{"formula": "dissociative electron attachment to gas-phase CoF(CO)2 yielding Co(CO)2⁻ + F", "xc": "PBE0-D3(BJ)//ωB97X-D3(BJ)", "remark": "not checked against measurements; a ground state's spin is unsure", "thermochemical reaction threshold ΔE(0 K) [eV]": 3.72}
{"formula": "the gas-phase dissociative electron attachment e⁻ + RuH2F2 → RuH2F + F⁻", "xc": "ωB97M-V//ωB97X-D3(BJ)", "remark": "not checked against measurements; a species has a lower, rearranged form", "thermochemical reaction threshold ΔE(0 K) [eV]": 1.39}
{"formula": "gas-phase ion-pair formation e⁻ + Zn(MeCp) → Zn⁺ + MeCp⁻ + e⁻", "xc": "PBE0-D3(BJ)//ωB97X-D3(BJ)", "remark": "not checked against measurements", "thermochemical reaction threshold ΔE(0 K) [eV]": 8.33}
{"formula": "gas-phase dissociative electron attachment e⁻ + SiMe3I → SiMe2I⁻ + CH3", "xc": "ωB97M-V//ωB97X-D3(BJ)", "remark": "not checked against measurements", "thermochemical reaction threshold ΔE(0 K) [eV]": 2.05}
{"formula": "gas-phase dissociative ionization e⁻ + S(OMe)2 → S(OMe)⁺ + OCH3 + 2 e⁻", "xc": "B2GP-PLYP-D3(BJ)//ωB97X-D3(BJ)", "remark": "not checked against measurements", "thermochemical reaction threshold ΔE(0 K) [eV]": 11.46}
{"formula": "the gas-phase dissociative electron attachment e⁻ + ZrCpH3 → ZrCpH2 + H⁻", "xc": "ωB97M-V//ωB97X-D3(BJ)", "remark": "not checked against measurements", "thermochemical reaction threshold ΔE(0 K) [eV]": 2.33}
{"formula": "the gas-phase dissociative ionization e⁻ + CF2ClI → CF2Cl + I⁺ + 2 e⁻", "xc": "PBE0-D3(BJ)//ωB97X-D3(BJ)", "thermochemical reaction threshold ΔE(0 K) [eV]": 12.36}
{"formula": "dissociative electron attachment to gas-phase SiI3 yielding SiI2⁻ + I", "xc": "PBE0-D3(BJ)//ωB97X-D3(BJ)", "remark": "not checked against measurements", "thermochemical reaction threshold ΔE(0 K) [eV]": -0.09}
{"formula": "gas-phase dissociative electron attachment e⁻ + C6H5I → C6H4I (SMILES Ic1[c]cccc1) + H⁻", "case": "parent molecule: iodobenzene", "xc": "r2SCAN-D4//ωB97X-D3(BJ)", "remark": "not checked against measurements", "thermochemical reaction threshold ΔE(0 K) [eV]": 3.90}
{"formula": "electron-impact polar dissociation of AuS gas to S⁻ + Au⁺", "xc": "ωB97M-V//ωB97X-D3(BJ)", "remark": "not checked against measurements; unsure, as CCSD(T) disagrees; includes a large, rough spin-orbit shift", "thermochemical reaction threshold ΔE(0 K) [eV]": 9.43}
{"formula": "gas-phase ion-pair formation e⁻ + MoCpF → MoCp⁺ + F⁻ + e⁻", "xc": "B2GP-PLYP-D3(BJ)//ωB97X-D3(BJ)", "remark": "not checked against measurements", "thermochemical reaction threshold ΔE(0 K) [eV]": 8.91}
{"formula": "the gas-phase ion-pair formation e⁻ + InMe2Ph → InMe2⁺ + Ph⁻ + e⁻", "xc": "PBE0-D3(BJ)//ωB97X-D3(BJ)", "remark": "not checked against measurements", "thermochemical reaction threshold ΔE(0 K) [eV]": 7.95}
{"formula": "gas-phase electron–GaH3(NH3) collision process yielding the GaH2(NH3)⁺ fragment ion, a neutral H atom and 2 free electrons", "xc": "CCSD(T)//ωB97X-D3(BJ)", "remark": "not checked against measurements", "thermochemical reaction threshold ΔE(0 K) [eV]": 9.15}
{"formula": "gas-phase dissociative ionization e⁻ + Si(O)MeCl → SiOCl⁺ + CH3 + 2 e⁻", "xc": "CCSD(T)//ωB97X-D3(BJ)", "remark": "not checked against measurements", "thermochemical reaction threshold ΔE(0 K) [eV]": 12.91}
{"formula": "the gas-phase dissociative ionization e⁻ + SiCl(OMe) → Si(OMe) + Cl⁺ + 2 e⁻", "xc": "PBE0-D3(BJ)//ωB97X-D3(BJ)", "remark": "not checked against measurements", "thermochemical reaction threshold ΔE(0 K) [eV]": 17.57}
{"formula": "dissociative electron attachment to gas-phase RuClBr yielding RuBr⁻ + Cl", "xc": "CCSD(T)//ωB97X-D3(BJ)", "remark": "not checked against measurements", "thermochemical reaction threshold ΔE(0 K) [eV]": 2.38}